In3GaSb4 (No. 215); DFT-HSE06 (remark: doubtful: it includes the strain energy of another functional's geometry); heat of formation: -0.22 eV atom⁻¹
Ag2CdSnS2Se2 (No. 42); BEEF-vdW; heat of formation: -0.37 eV atom⁻¹
CuAl4 (No. 139); PET-OMAD-S (machine-learned potential); heat of formation: -0.07 eV atom⁻¹
LaRu2In2C (No. 123); DFT-PBEsol; heat of formation: -0.17 eV atom⁻¹
CaCdGa3 (No. 119); PET-MAD-S 1.6 (machine-learned potential); heat of formation: -0.38 eV atom⁻¹
BeZn3Se3Te (No. 160); mBEEF (remark: doubtful: it includes the strain energy of another functional's geometry); heat of formation: -0.64 eV atom⁻¹
Y3Ir2Pd (No. 123); MS-PBEl; heat of formation: -0.79 eV atom⁻¹
Ag3C3N3TeS2 (Cm); PET-MAD-S 1.6 (machine-learned potential); heat of formation: 0.24 eV atom⁻¹